1. Si-O bond cleavage in SiF₃-OB(OH)₂ (a borosilicate glass cluster model) by F⁻ in aqueous solution, plus 3 explicit H2O, etchant conc. 1 M, proceeding associatively: ωB97M-V/SMD//B3LYP-D4 (remark: this method missed its lab check) electronic energy of TS4 (Si–O bond cleavage) relative to the separated reactants -99.1 kJ/mol, electronic energy of the post-reaction complex with respect to the separated reactants -117.2 kJ/mol
2. aqueous-phase peracetic acid oxidation of the Ge-Sn bond in a GeF₃-SnH₃ cluster representing GeSn, 3 extra explicit H2O, [etchant] = 1 M, multistep oxidation pathway: ωB97M-V/SMD//B3LYP-D4 (remark: this method missed its lab check) electronic energy of the fourth transition state relative to the separated reactants (Sn-O forms and Sn-O breaks) -34.0 kJ/mol, electronic energy of the fourth intermediate relative to the separated reactants (with the bond broken and nothing in its place) -45.8 kJ/mol, electronic energy of the fifth transition state relative to the separated reactants (Ge-O forms and O-O breaks) 36.8 kJ/mol, electronic energy of the post-reaction complex with respect to the separated reactants -442.3 kJ/mol
3. the aqueous cleavage of the Si-N bond of SiF3-N(SiH3)2 (a cluster model of silicon nitride) by F⁻, 3 further explicit waters, etchant at 1 mol/L, associative path: ωB97M-V/SMD//B3LYP-D4 (remark: this method missed its lab check) electronic energy of TS4 (Si–N bond cleavage) relative to the separated reactants -110.2 kJ/mol, electronic energy of the post-reaction complex with respect to the separated reactants -124.2 kJ/mol
4. the aqueous cleavage of the Ge-O bond of GeCl3-OGeH3 (a cluster model of GeO2) by HF2⁻, 3 further explicit waters, etchant at 1 mol/L, associative path: ωB97M-V/SMD//B3LYP-D4 (remark: this method missed its lab check) electronic energy of TS4 (Ge–O bond cleavage) relative to the separated reactants -45.9 kJ/mol, electronic energy of the post-reaction complex with respect to the separated reactants -99.0 kJ/mol
5. HF₂⁻-induced Si–O scission of SiF₃-OSi(NH₂)₃ (SiON cluster model) in water, plus 3 explicit H2O, etchant conc. 1 M, proceeding associatively: ωB97M-V/SMD//B3LYP-D4 (remark: this method missed its lab check) electronic energy of TS4 (Si–O bond cleavage) relative to the separated reactants -102.6 kJ/mol, ΔE_el for separated reactants → Int4 (adduct) -120.8 kJ/mol, electronic energy of the fifth transition state relative to the separated reactants (Si-F forms) -100.0 kJ/mol, electronic energy of the fifth intermediate (adduct) relative to the separated reactants -159.9 kJ/mol, electronic energy of the sixth transition state relative to the separated reactants (4 H transfers) -97.9 kJ/mol, electronic energy of the sixth intermediate relative to the separated reactants (adduct) -124.7 kJ/mol
6. oxidation by H₂O₂(aq) combined with F⁻ of the germanium-silicon bond in the Ge(SiH₃)(OH)₂-SiH₃ cluster used to model SiGe, 3 extra explicit H2O, preassociated etchant at 1 mol/L, multistep oxidation: ωB97M-V/SMD//B3LYP-D4 (remark: this method missed its lab check) electronic energy of the fourth transition state relative to the separated reactants (Ge-O forms, O-O breaks and 2 H transfers) 11.7 kJ/mol, electronic energy of the post-reaction complex with respect to the separated reactants -509.7 kJ/mol
7. Si(SiH₃)₂F-SiH₃ + HO₂⁻ reaction in water (Si–Si bond oxidation, silicon cluster model), 3 extra explicit H2O, [etchant] = 1 M, multistep oxidation pathway: ωB97M-V/SMD//B3LYP-D4 (remark: this method missed its lab check) electronic energy of the fourth transition state relative to the separated reactants (Si-O forms, Si-Si breaks, O-O breaks and H transfer) -59.3 kJ/mol, electronic energy of the post-reaction complex with respect to the separated reactants -609.2 kJ/mol
8. aqueous-phase rupture of the Si–O linkage in Si(OH)F₂-OSiH₃, a cluster mimicking SiO₂, by a pair of HF molecules, 3 additional explicit water molecules, 1 M preassociated etchant, associative pathway: ωB97M-V/SMD//B3LYP-D4 (remark: this method missed its lab check) electronic energy of the fourth transition state relative to the separated reactants (Si-F forms and H transfer) -41.1 kJ/mol, ΔE_el for separated reactants → Int4 (adduct) -76.8 kJ/mol, electronic energy of the fifth transition state relative to the separated reactants (H transfer) -76.9 kJ/mol, electronic energy of the fifth intermediate (adduct) relative to the separated reactants -88.5 kJ/mol, electronic energy of the sixth transition state relative to the separated reactants (Si-O breaks and H transfer) -55.5 kJ/mol, electronic energy of the post-reaction complex with respect to the separated reactants -86.2 kJ/mol
9. Si-Si bond cleavage in SiH₂(SiH₃)-SiH₃ (a cluster model of silicon) by HF₂⁻ in aqueous solution, plus 3 explicit H2O, etchant conc. 1 M, proceeding associatively: ωB97M-V/SMD//B3LYP-D4 (remark: this method missed its lab check) electronic energy of the fourth transition state relative to the separated reactants (2 H transfers) 48.2 kJ/mol, electronic energy of the post-reaction complex with respect to the separated reactants -119.2 kJ/mol
10. Si-Si bond cleavage in SiF₃-Si(SiH₃)₃ (a cluster model of silicon) by OH⁻ in aqueous solution, plus 3 explicit H2O, etchant conc. 1 M, proceeding associatively: ωB97M-V/SMD//B3LYP-D4 (remark: this method missed its lab check) ΔE_elec of hydrogen-transfer TS4 relative to infinitely separated reactants -93.8 kJ/mol, electronic energy of the post-reaction complex with respect to the separated reactants -242.9 kJ/mol